Calculated properties

gas-phase ion-pair formation e⁻ + Cu(nacnac)(SMe2) → Cu(SMe2)⁻ (as loosely held pieces) + nacnac⁺ (rearranged) + e⁻, nacnac: N,N'-dimethyl-2,4-pentanediiminato / r2SCAN-D4//ωB97X-D3(BJ) (remark: not checked against measurements; a ground state's spin is unsure) / thermochemical reaction threshold ΔE(0 K) 7.88 eV
gas-phase dissociative ionization e⁻ + Ti(NMe2)2 → Ti(NMe2) + NMe2⁺ (rearranged) + 2 e⁻ / r2SCAN-D4//ωB97X-D3(BJ) (remark: not checked against measurements; a ground state's spin is unsure) / thermochemical reaction threshold ΔE(0 K) 9.47 eV
gas-phase dissociative ionization e⁻ + Pt(CO)3(CNMe) → Pt(CO)3⁺ + CNMe + 2 e⁻, CNMe: methyl isocyanide / r2SCAN-D4//ωB97X-D3(BJ) (remark: not checked against measurements) / thermochemical reaction threshold ΔE(0 K) 9.73 eV
the gas-phase dissociative electron attachment e⁻ + BMe(NMe2)2 → BMe(NMe2) + NMe2⁻ / CCSD(T)//ωB97X-D3(BJ) (remark: not checked against measurements) / thermochemical reaction threshold ΔE(0 K) 4.17 eV
gas-phase dissociative electron attachment e⁻ + GeEt2Cl2 → GeEtCl2 + C2H5⁻ / CCSD(T)//ωB97X-D3(BJ) (remark: not checked against measurements) / thermochemical reaction threshold ΔE(0 K) 3.54 eV
gas-phase dissociative ionization e⁻ + CrO2(OH)(OtBu) → CrO2(OtBu) + OH⁺ + 2 e⁻ / B2GP-PLYP-D3(BJ)//ωB97X-D3(BJ) (remark: not checked against measurements; the double hybrid and the other functionals disagree; spin-contaminated) / thermochemical reaction threshold ΔE(0 K) 19.03 eV
gas-phase dissociative ionization e⁻ + MgCp2(NH3) → MgCp(NH3)⁺ + Cp + 2 e⁻ / B2GP-PLYP-D3(BJ)//ωB97X-D3(BJ) (remark: not checked against measurements) / thermochemical reaction threshold ΔE(0 K) 8.09 eV
the gas-phase dissociative electron attachment e⁻ + AlMe2(CH2Ph) → AlMe2⁻ + CH2Ph / CCSD(T)//ωB97X-D3(BJ) (remark: not checked against measurements) / thermochemical reaction threshold ΔE(0 K) 2.11 eV
reaction V(NCO)4(g) + e⁻ → V(NCO)3⁺(g) + NCO(g) + 2e⁻ / ωB97M-V//ωB97X-D3(BJ) (remark: not checked against measurements) / thermochemical reaction threshold ΔE(0 K) 11.79 eV
gas-phase ion-pair formation e⁻ + Te(NH2)(NHtBu) → Te(NHtBu)⁺ + NH2⁻ + e⁻ / r2SCAN-D4//ωB97X-D3(BJ) (remark: not checked against measurements; a ground state's spin is unsure) / thermochemical reaction threshold ΔE(0 K) 8.93 eV
gas-phase dissociative electron attachment e⁻ + AsH(NEtMe)2 → As(NEtMe)2 + H⁻ / PBE0-D3(BJ)//ωB97X-D3(BJ) (remark: not checked against measurements) / thermochemical reaction threshold ΔE(0 K) 2.18 eV
gas-phase dissociative ionization e⁻ + YCl2(NHtBu) → YCl(NHtBu)⁺ (rearranged) + Cl + 2 e⁻ / ωB97M-V//ωB97X-D3(BJ) (remark: not checked against measurements) / thermochemical reaction threshold ΔE(0 K) 10.94 eV
gas-phase dissociative electron attachment e⁻ + LaCl2(OSiMe3) → LaCl2⁻ + OSiMe3 / r2SCAN-D4//ωB97X-D3(BJ) (remark: not checked against measurements) / thermochemical reaction threshold ΔE(0 K) 4.32 eV
gas-phase dissociative ionization e⁻ + SiMe2(NMe2) → SiMe2 + NMe2⁺ (rearranged) + 2 e⁻ / ωB97M-V//ωB97X-D3(BJ) (remark: not checked against measurements) / thermochemical reaction threshold ΔE(0 K) 8.53 eV
gas-phase ion-pair formation e⁻ + AsMe2(tBu) → AsMe2⁻ + tBu⁺ + e⁻ / B2GP-PLYP-D3(BJ)//ωB97X-D3(BJ) (remark: not checked against measurements) / thermochemical reaction threshold ΔE(0 K) 8.54 eV
gas-phase dissociative ionization e⁻ + GeMe3(dmp) → GeMe2(dmp) + CH3⁺ + 2 e⁻, dmp: 3-dimethylaminopropyl / ωB97M-V//ωB97X-D3(BJ) (remark: not checked against measurements) / thermochemical reaction threshold ΔE(0 K) 13.14 eV